Calculated properties

* interstitial O near the interfaces of the Si(110)/SiO$_{2}$/HfO$_{2}$ stack, 1.1 Å into the amorphous SiO2 from interface 1, the upper (110) face of Si against SiO2, bonded to 2 Si at charge 0, bonded to 2 Si at charge -2: HSE06 (remark: one site in one model; a metastable level; its rebonding leaves an atom further out short of a bond; this method missed its lab check) Fermi energy relative to the Si VBM at which charge states -1 and -2 are equally stable 0.51 eV, (-1/-2) charge transition level below the CBM of Si 0.62 eV, thermodynamic transition level ε(-1/-2) relative to the valence band maximum of amorphous SiO$_{2}$ 4.08 eV, energy from the -1/-2 transition level up to the amorphous SiO$_{2}$ CBM 3.39 eV, thermodynamic transition level ε(-1/-2) relative to the valence band maximum of amorphous HfO$_{2}$ 3.36 eV, energy from the -1/-2 transition level up to the amorphous HfO$_{2}$ CBM 2.20 eV
* H_i in the interfacial region of SiO$_{2}$ on Si(110), 3.0 Å into the amorphous SiO2 from interface 2, bonded to 1 O at charge +1, bonded to 1 Si at charge -1: TASK (remark: one site in one model; its depth differs with its charge; the same calculation in HSE06 missed its lab check) Fermi energy relative to the Si VBM at which charge states +1 and -1 are equally stable 0.94 eV
* 4H-decorated Si vacancy near the Si$_{4}$O$_{5}$N$_{2}$/Si(001) interface, 1.0 Å into the Si from interface 1: r2SCAN (remark: one site in one model; a metastable level in HSE06; the defect moves or rebonds away from this site; the same calculation in HSE06 missed its lab check) Fermi energy relative to the Si VBM at which charge states +2 and +1 are equally stable 0.18 eV